Calculated properties

(2×1) Si(100) with one hydrogen atom chemisorbed on each atom of the surface dimers, etch step (*Si)2(*SiH)SiH + H2O2(g) → (*Si)(*SiH)SiH(OH) + *Si(OH) (H2O2 breaking the Si-Si back bond; biaxially strained by +2%), 1.23 nm² cell by r²SCAN+rVV10 => change in the cell's outward dipole (after the step, with any gaseous product gone, from the surface before the step) 0.15 e Å
Nb cluster of 2 atoms on the hydroxylated α-Al2O3(0001) surface, with 15.3 bridging OH per nm², lowest form found, unreacted with the surface by HSE06+D3(BJ)//r²SCAN+rVV10 (remark: the same calculation in r2SCAN+rVV10 missed its lab check; may include a change of the surface itself; rests on an intact structure that is metastable against reacting with the surface) => binding energy per atom against isolated adatoms (positive if bound) 1.27 eV, energy to detach one atom as an isolated adatom 2.54 eV, binding energy per atom against free atoms (positive if bound) 2.83 eV